Computed values

Crystal  Space group  Method  Net magnetic moment [μB/atom]
BaMgGa  P4/nmm  DFT (PBEsol)  0.00
BaBi2  Cmcm  r2SCAN+rVV10  0.00